At the r²SCAN+rVV10 level, a freestanding HfO$_2$ membrane with (110) faces and 8 cation layers, derived from the polar oIII polymorph (Pca2_1) (polar axis along c, each face with 1 extra O in peroxide form per 36 Å² surface cell) (remark: not checked against measurements; the k-mesh can miss a band edge) shows an E$_{ea}$ relative to the bulk conduction-band edge (mean of both sides) of 2.42 eV.
At the PBEsol ΔSCF on r²SCAN+rVV10 geometries level, a C atom (in C4H13N2O3Si; bonded to 3 H and N; one of 4 alike) of the adsorbed product of the step O-SiH(NMe2)2* + O3 → O-Si(NMe2)2(OOOH)* (earlier: SiH(NMe2)3 binds at O-H and loses NMe2 as HNMe2) on SiO$_2$(101) (α-cristobalite, single SiOH: 4.9 nm⁻²) (adsorbed at an areal density of 0.61/nm²) (remark: not checked against measurements; the product may have lower forms) shows a C 1s CLS (ref.: C bonded to 3 H and N in SiH(NMe2)3 gas) of 0.00 eV.